Simulation summary

The initial uptake of MoCl5 after the inhibitor diethyl disulfide (100 Pa; a layer with a one-molecule gap in each cell wherever it stays) on pristine Mo(110) compared to a-SiO₂ with a surface OH density of 4.1 per nm² (P_prec = 10 Pa) was studied in transition-state theory on rev-vdW-DF2//r2SCAN+rVV10 (no better than guessing on published processes) (remark: this method missed its lab check on sticking probabilities; first steps on ideal surfaces, not a film's selectivity; one patch of a glass that a learned potential made; the slab has a lower form; this approach missed its lab check on selectivity; uptake on Mo(110) is rough; uptake on SiO2 may be too low), where its log10 of the uptake selectivity for Mo(110) over SiO₂ (ratio of rates) at 250 °C equals 2.0, its log10 of the uptake selectivity for Mo(110) over SiO₂ (ratio of rates) at 400 °C equals 2.5 and its log10 of the uptake selectivity for Mo(110) over SiO₂ (ratio of rates) at 550 °C equals 2.8.